Computed values

Formula & Space group & System & Method & Remark & Result \\
\hline
an isolated pair of neutral Na and P atoms & - & lowest electronic state found, relative to the separate atoms & scalar-relativistic ωB97M-V & not checked against measurements & pair interaction energy at an interatomic distance of 0.8 Å 96.69 eV; pair interaction energy at an interatomic distance of 0.9 Å 60.77 eV; pair interaction energy at an interatomic distance of 1 Å 39.82 eV; pair interaction energy at an interatomic distance of 1.1 Å 27.06 eV; pair interaction energy at an interatomic distance of 1.2 Å 18.94 eV; pair interaction energy at an interatomic distance of 1.3 Å 13.54 eV \\
monoclinic hafnium oxide & - & complex of F substituting for O and C substituting for O, charge 0, spin 1/2, on the O site with 4 Hf at a mean 2.20 Å and the O site with 3 Hf at a mean 2.08 Å, about C1 symmetry, nucleus: O with 3 Hf at 2.04 to 2.16 Å, 2.99 Å from the atom with the most spin & HSE06 & this charge is never the stable one & smallest-magnitude principal value of the ¹⁷O hyperfine tensor -1.90 MHz; ¹⁷O principal hyperfine coupling constant (middle by magnitude) -2.10 MHz; ¹⁷O principal hyperfine coupling constant (largest in magnitude) -12.5 MHz; core-polarisation term of the isotropic ¹⁷O HFCC 2.72 MHz \\
the fcc Al(111) / L12 Al3Sc(111) junction & - & listed from the bottom up, matched at 4:1 surface cells, strained by up to 1.2%, close-packed rows parallel & RPBE & the same calculation in r2SCAN missed its lab check; an idealized interface & work of adhesion between the lower Al and the upper Al$_3$Sc 1.70 J m⁻² \\
gas-phase dissociative ionization e⁻ + GaMe(NH2)2 → Ga(NH2)2 + CH3⁺ + 2 e⁻ & - & - & B2GP-PLYP-D3(BJ)//ωB97X-D3(BJ) & not checked against measurements & thermochemical onset at 0 K 13.09 eV \\
Al$_{13}$Ru$_4$ & C2/m & - & optB88-vdW//rev-vdW-DF2 & - & E$_{form}$ -0.53 eV per atom \\
a-In–Ga–Zn–O with cation ratio In:Ga:Zn = 2:2:1 & - & O atom (bonded to 1 In and 2 Ga; 3.94 Å from the defect) at interstitial H (charge -1; as a hydroxyl; nearest metals Ga at 2.3 Å, In at 2.4 Å, In at 2.4 Å, Zn at 2.5 Å and Ga at 2.5 Å) & HSE06 on r2SCAN geometries & such values missed their lab check; a learned potential made the glass; it may ionize in a larger cell; metals trap two of the electrons, and in HSE06 such forms are almost never as stable as charge +1 & ¹⁷O C_Q 5.90 MHz \\
chlorine substituting for selenium in a free-standing black-phosphorus-like puckered SnSe monolayer & - & - & HSE06 & a carrier spreads over the cell; such sites, shapes and spins missed their lab check & μ$_{spin}$, net, at charge 0 1 μB; nearest-neighbor distance of the Cl atom (to Sn) in the 0 charge state 2.58 Å; Bader net charge on chlorine in charge state 0 -0.72 e \\
clean Al(111) & - & surface Al atom (bonded to 9 Al; level with the surface's top heavy atom; one of 16 alike) & r2SCAN ΔSCF on r2SCAN+rVV10 geometries & its lab check passed, but had no case like this & BE(Al 2p3/2) relative to the Fermi edge with single-line experimental calibration 72.58 eV; Al 2p3/2 core-level shift with respect to the substrate line -0.07 eV; Al 2p3/2 XPS shift due to initial-state effects, measured from the substrate's own peak 0.05 eV; relaxation contribution to the Al 2p3/2 chemical shift with respect to the substrate peak -0.12 eV \\